formula	functional	remark	ΔE_form (ref. Ti(s), CH₄(g), HCl(g), H₂(g)) [eV]
TiCpCl adsorbed on Si-terminated TiSi(210) (axes b < c < a)	optB88-vdW//rev-vdW-DF2	the same calculation in rev-vdW-DF2 missed its lab check	1.68